Calculated properties

[GGA-PBE] orthorhombic FePtCoNi in Pmmm, orthorhombic: density = 12.28 g/cm³, mean distance to the nearest neighbour = 2.581 Å, lattice constant a = 3.640 Å, lattice constant b = 3.660 Å, lattice constant c = 3.742 Å, mean distance from the Co site to its 12 nearest neighbours = 2.603 Å
[GGA-PBEsol] GeBiSbS4 in I-4m2: density = 5.410 g/cm³, mean distance to the nearest neighbour = 2.689 Å, lattice constant a = 5.477 Å, lattice constant c = 10.88 Å, mean distance from the S site to its first shell of neighbours = 2.733 Å
[GGA-PBEsol] tetragonal Sr2NbZrO6 in P4/mmm, tetragonal: density = 5.583 g/cm³, mean distance to the nearest neighbour = 2.187 Å, lattice constant a = 5.763 Å, lattice constant c = 4.078 Å, mean distance from the Nb site to its 6 nearest neighbours = 2.011 Å
[GGA-PBEsol] trigonal Zr4Ge3Sn in P3m1, trigonal: density = 6.825 g/cm³, mean distance to the nearest neighbour = 2.694 Å, lattice constant a = 3.565 Å, lattice constant c = 15.51 Å, mean distance from the Zr site to its 4 nearest neighbours = 2.904 Å